Calculated properties

reaction Ru(acac)2(CO)2* + O* → Ru(acac)(CO)2* + CH3C(O)2CHC(CH3)O* on Ru(0001) precovered with 5.0 O per nm², 1.59 nm² cell, acac: acetylacetonate; RPBE//rev-vdW-DF2 (remark: a lower path, on which other bonds change too, may exist; only an estimate, as no saddle converged; the clean surface's cell may differ in width; the clean surface's value is doubtful); transition-state energy relative to that on the clean surface, both referenced to the gas phase: 1.38 eV